Formula & Symmetry & Case & Theory & Result \\
\hline
BiIn2SbSe4 & P2/m & +1.6% biaxial (001) strain at constant perpendicular cell length & DFT-PBEsol & min. optical phonon freq. at Γ (imag. as negative) 17.70 cm-1 \\
Ga3MnRu4 & R-3m & in the unit cell of MnCo4Ga3 & PET-OMat-S (machine-learned potential) & min. optical phonon freq. at Γ (imag. as negative) 146.4 cm-1 \\
Cd3HgSTe3 & Pm & at 1.5 GPa & PET-OMat-S (machine-learned potential) & min. optical phonon freq. at Γ (imag. as negative) 15.10 cm-1 \\
BiRbSTe & R3m & - & PET-OMat-S+D3(BJ) (machine-learned potential) & min. optical phonon freq. at Γ (imag. as negative) 56.51 cm-1; mean phonon thermal conductivity κ_ph at a temperature of 300 K 1.610 W/mK; κ_lat ⊥ c at 300 K 1.766 W/mK; c-axis lattice thermal conductivity at 300 K 1.298 W/mK; κ_l,avg (300 K, no isotope scattering) 1.616 W/mK \\